Calculated properties

Crystal  Symmetry  Functional  Calculated band gap [eV]
Na4CaIn2  C2/m  r2SCAN meta-GGA  0.00
Ti2VRe6Al3  Immm  r2SCAN meta-GGA  0.00
Rb2Au3GeAs  R3m  HSE06 hybrid DFT  0.00
clinopyroxene CaZnGe2O6  C2/c  HSE06 hybrid DFT  4.50